| compound | case | method | remark | mean internuclear distance r of the bonds taking part in the stretch [Å] |
|---|---|---|---|---|
| clean, 2×1-reconstructed (001) face of silicon | band of the Si-H stretch of SiH bonded to C and two Si (one mode per cell) at the reacting site after the step SiH2Cl2(g) → SiHCl2* + H* (at the two atoms of one dimer (bare Si and bare C)), 2.4 nm² surface cell | rev-vdW-DF2 | the product may have lower forms | 1.504 |
| Q³ α-cristobalite SiO2(101) surface (4.9 SiOH nm⁻²) | band of the O-H stretch of weakly hydrogen-bonded OH bonded to Si (one mode per cell) at the reacting site before the step O-H* + Hf(NEtMe)4 → O-Hf(NEtMe)3* + HNEtMe, 1.6 nm² surface cell | rev-vdW-DF2 | - | 0.981 |